First-principles data

PBEsol on HSE06 geometries gives Tc on Hf's site in monoclinic HfO2 (P21/c) (charge +1, spin 1, about C1 symmetry, nucleus: O with 1 Tc at 2.08 Å and 3 Hf at 2.19 to 2.29 Å, 2.08 Å from the atom with the most spin) an isotropic ¹⁷O hyperfine coupling a of -1.35 MHz, an axial ¹⁷O hyperfine coupling b (A∥ = a + 2b) of 3.08 MHz, a quadrupole coupling eQVzz/h of ¹⁷O of -3.52 MHz and a net spin on the atom (in its Voronoi cell) of 0.065 electrons.